- germanium ditelluride (P21/c, no. 14), at a pressure of 3 GPa: rVV10 minimum optical phonon frequency ω_min at the Γ point (imaginary modes negative) 18.51 1/cm
- stannite Cu2ZnGeS4 (I-42m), +1.6% uniaxial strain along [001]: HISS minimum optical phonon frequency ω_min at the Γ point (imaginary modes negative) 86.82 1/cm
- Nb5Fe (Cmmm, no. 65), constrained to the V5Fe lattice: MACE-MPA-0 (machine-learned potential) minimum optical phonon frequency ω_min at the Γ point (imaginary modes negative) 112.0 1/cm
- Cu2CdSiSe4 (Pmn21), +3% uniaxial strain along [010], other dimensions held: SevenNet-l3i5 (machine-learned potential) minimum optical phonon frequency ω_min at the Γ point (imaginary modes negative) 41.28 1/cm
- LaZnSn2 (P4/nmm, no. 129): HISS minimum optical phonon frequency ω_min at the Γ point (imaginary modes negative) 56.53 1/cm
- BaSrB2Se5 (P1, no. 1): PBEsol minimum optical phonon frequency ω_min at the Γ point (imaginary modes negative) 41.32 1/cm, mean high-frequency relative permittivity 5.053, n_avg (long-wavelength limit, mean over directions) 2.248
- MgSn2Bi2 (Cmc21, no. 36): PBEsol minimum optical phonon frequency ω_min at the Γ point (imaginary modes negative) 23.43 1/cm
- Mg2AgInS4 (I-42m): MACE-MPA-0 (machine-learned potential) minimum optical phonon frequency ω_min at the Γ point (imaginary modes negative) 56.82 1/cm
- ordered Ti0.2Zr0.8 (R-3m, no. 166): HSE06 minimum optical phonon frequency ω_min at the Γ point (imaginary modes negative) -113.9 1/cm
- NbPt2 (Immm), +1.6% biaxial strain in the (001) plane, other dimensions held: PET-MAD-S 1.6 (machine-learned potential) minimum optical phonon frequency ω_min at the Γ point (imaginary modes negative) 91.51 1/cm
- CsKH2 (R3m): r2SCAN minimum optical phonon frequency ω_min at the Γ point (imaginary modes negative) 56.72 1/cm, mean high-frequency relative permittivity 2.817, n_avg (long-wavelength limit, mean over directions) 1.679, birefringence (n_e − n_o) 0.024
- α-V2O5 (Pmmn), +3% biaxial strain in the (100) plane, other dimensions held: PBEsol minimum optical phonon frequency ω_min at the Γ point (imaginary modes negative) 68.81 1/cm, mean high-frequency relative permittivity 5.231, n_avg (long-wavelength limit, mean over directions) 2.287 [expt.: unstrained V2O5 (Pmmn): electronic permittivity 4, refractive index 2.42]